* Ta$_{2}$Sn$_{2}$O$_{9}$ [C2/c, #15]: r²SCAN density 7.89 g cm⁻³, ΔE vs. competing phases 3 meV atom⁻¹, cohesion energy 6.22 eV per atom
* TiGeF6 [R3]: r²SCAN density 3.08 g cm⁻³, cohesion energy 4.80 eV per atom
* Ga$_{2}$S$_{3}$ [Cmc2$_{1}$, #36]: r²SCAN density 3.53 g cm⁻³, ΔE vs. competing phases 10 meV atom⁻¹, cohesion energy 3.71 eV per atom [measured: Ga2S3 (Cc): cohesive energy 3.92 eV per atom (heats of formation); Ga2S3 (α): density 3.65 g/cm³]
* AuAlO2 [R-3m]: r²SCAN density 9.54 g cm⁻³, ΔE vs. competing phases 15 meV atom⁻¹, cohesion energy 5.26 eV per atom
* ordered Ga$_{0.5}$Al$_{0.5}$N [I-42d, #122]: r²SCAN density 4.75 g cm⁻³, ΔE vs. competing phases 14 meV atom⁻¹, cohesion energy 5.13 eV per atom
* AlHg$_{2}$AgTe$_{4}$ [I-4, #82]: r²SCAN density 6.58 g cm⁻³, ΔE vs. competing phases 6 meV atom⁻¹, cohesion energy 2.37 eV per atom
* Pt$_{8}$Y$_{8}$O$_{27}$ [C2, #5]: r²SCAN density 8.56 g cm⁻³, ΔE vs. competing phases 39 meV atom⁻¹, cohesion energy 5.84 eV per atom
* BeO [P4$_{2}$/mnm, #136]: r²SCAN density 2.91 g cm⁻³, ΔE vs. competing phases 15 meV atom⁻¹, cohesion energy 6.26 eV per atom [measured: density 2.69 g/cm³ (rutile, high-temperature form, above about 2050 C); BeO (P63mc): cohesive energy 1172 kJ/mol (heats of formation)]
* Heusler SnNi$_{2}$Sc [Fm-3m, #225]: r²SCAN density 7.80 g cm⁻³, ΔE vs. competing phases 6 meV atom⁻¹, cohesion energy 4.65 eV per atom, density of states at the Fermi energy 0.57 per eV per atom
* Cr$_{2}$Ga$_{3}$La$_{3}$O$_{12}$ [Ia-3d, #230]: r²SCAN+U density 6.03 g cm⁻³, ΔE vs. competing phases 7 meV atom⁻¹
* W$_{2}$SnBaO$_{8}$ [P2$_{1}$, #4]: r²SCAN+rVV10 density 6.55 g cm⁻³, ΔE vs. competing phases 40 meV atom⁻¹, cohesion energy 6.22 eV per atom
* Al$_{6}$Ca$_{3}$N$_{8}$ [Pbam, #55]: r²SCAN density 3.14 g cm⁻³, ΔE vs. competing phases 118 meV atom⁻¹, cohesion energy 5.25 eV per atom
* Ru4RhPdAg6Zn3Ge2Si [P4mm]: r²SCAN density 10.24 g cm⁻³, ΔE vs. competing phases 42 meV atom⁻¹, cohesion energy 4.06 eV per atom, density of states at the Fermi energy 0.34 per eV per atom
* Cd3ZnGe2Si2As8 [P-4]: r²SCAN+rVV10 density 5.28 g cm⁻³, ΔE vs. competing phases 9 meV atom⁻¹, cohesion energy 3.17 eV per atom
* LaCuSi2 [Cmcm]: r²SCAN density 5.73 g cm⁻³, ΔE vs. competing phases 15 meV atom⁻¹, cohesion energy 4.94 eV per atom, density of states at the Fermi energy 0.26 per eV per atom
* Mg$_{3}$Se$_{4}$ [P-3m1, #164]: r²SCAN+rVV10 density 4.21 g cm⁻³, ΔE vs. competing phases 81 meV atom⁻¹, cohesion energy 3.51 eV per atom
* SnMo$_{2}$Ta [P4$_{2}$/mmc, #131]: r²SCAN density 11.92 g cm⁻³, ΔE vs. competing phases 104 meV atom⁻¹, cohesion energy 5.65 eV per atom, density of states at the Fermi energy 0.45 per eV per atom
* Li$_{2}$B [Cmcm, #63]: rev-vdW-DF2 density 0.99 g cm⁻³, ΔE vs. competing phases 81 meV atom⁻¹, density of states at the Fermi energy 0.26 per eV per atom
* beta-Ge3N4 [P63/m]: r²SCAN density 5.27 g cm⁻³, ΔE vs. competing phases -155 meV atom⁻¹, cohesion energy 4.56 eV per atom [measured: Ge3N4 (rhombohedral, R-3): density 5.25 g/cm³ (pycnometry)]
* Sc$_{3}$Se$_{4}$ [I4/mmm, #139]: r²SCAN density 4.74 g cm⁻³, cohesion energy 5.08 eV per atom, density of states at the Fermi energy 0.30 per eV per atom
* AuI [P4$_{2}$/ncm, #138]: r²SCAN density 7.78 g cm⁻³, ΔE vs. competing phases -31 meV atom⁻¹, cohesion energy 2.43 eV per atom [measured: density 8.25 g/cm³ (tetragonal), cohesive energy 2.545 eV per atom (298 K)]
* TaHg$_{3}$Bi$_{2}$F$_{12}$ [P-1, #2]: r²SCAN+rVV10 density 7.54 g cm⁻³, ΔE vs. competing phases 88 meV atom⁻¹, cohesion energy 3.91 eV per atom, density of states at the Fermi energy 0.03 per eV per atom
* Ti$_{4}$BeZn$_{3}$Cs$_{8}$O$_{16}$ [P1, #1]: r²SCAN density 4.86 g cm⁻³, ΔE vs. competing phases 20 meV atom⁻¹, cohesion energy 4.87 eV per atom
* Nb$_{3}$GaS$_{6}$ [P6$_{3}$22, #182]: HSE density 5.09 g cm⁻³, ΔE vs. competing phases 48 meV atom⁻¹